{"compound": "rutile titanium dioxide", "space_group": "No. 136", "system": "Re on the Ti site, M_tot = 1 μ_B at q = +2, M_tot = 2 μ_B at q = +1, metastable state at q = +1", "method": "hybrid DFT (HSE06)", "remark": "depends on the cell's size; from an extrapolated curve; such barriers missed their lab check, and real ones can be far lower", "classical thermal barrier for electron capture from the 1D configuration-coordinate model, starting charge state +2 [eV]": 0.05}
{"compound": "indium phosphide (InP)", "system": "Rh on the In site, total spin moment of 0 μB in the +2 charge state and 1 μB in the +1 charge state", "method": "HISS", "remark": "from an extrapolated curve; such barriers missed their lab check, and real ones can be far lower", "classical thermal barrier for electron capture from the 1D configuration-coordinate model, starting charge state +2 [eV]": 1.88}
{"compound": "C", "space_group": "Fd-3m", "system": "Cl on C's site, net spin 3 μB at charge 0 and 2 μB at charge -1", "method": "DFT (r2SCAN)", "remark": "the spin is unsure; from an extrapolated curve; such barriers missed their lab check, and real ones can be far lower", "classical thermal barrier for electron capture from the 1D configuration-coordinate model, starting charge state 0 [eV]": 0.20}
{"compound": "α-aluminum oxide", "space_group": "No. 167", "system": "Mo on the Al site, total spin moment of 1 μB in the +2 charge state and 2 μB in the +1 charge state", "method": "DD-r²SCAN", "remark": "from an extrapolated curve; such barriers missed their lab check, and real ones can be far lower", "hole capture barrier E_b (classical, CCD, initial charge state q = +1) [eV]": 0.66}
{"compound": "zinc-blende ZnSe", "space_group": "F-43m", "system": "Se on Zn's site, net spin 0 μB at charge +2 and 1 μB at charge +1", "method": "HISS", "remark": "a lower electronic state was found; the carrier changes its orbital on the way; from an extrapolated curve; such barriers missed their lab check, and real ones can be far lower", "classical thermal barrier for electron capture from the 1D configuration-coordinate model, starting charge state +2 [eV]": 0.57}
{"compound": "alpha-quartz silica", "space_group": "No. 154", "system": "C on the Si site neighboring Ge on the Si site, total spin moment of 0 μB in the 0 charge state and 1 μB in the -1 charge state", "method": "DFT (r2SCAN)", "remark": "one charge is never the lowest (negative U); one vibration describes it poorly; such barriers missed their lab check, and real ones can be far lower", "hole capture barrier E_b (classical, CCD, initial charge state q = -1) [eV]": 2.27}
{"compound": "zinc oxide (ZnO)", "system": "N on the O site neighboring the H interstitial, M_tot = 1 μ_B at q = +1, M_tot = 0 μ_B at q = 0, metastable state at q = +1", "method": "hybrid DFT (HSE06)", "remark": "such barriers missed their lab check, and real ones can be far lower", "classical thermal barrier for electron capture from the 1D configuration-coordinate model, starting charge state +1 [eV]": 0.64}
{"compound": "gallium antimonide (GaSb)", "system": "Ti on the Ga site, total spin moment of 1 μB in the 0 charge state and 2 μB in the -1 charge state", "method": "DFT (r2SCAN)", "remark": "from an extrapolated curve; such barriers missed their lab check, and real ones can be far lower", "hole capture barrier E_b (classical, CCD, initial charge state q = -1) [eV]": 0.74}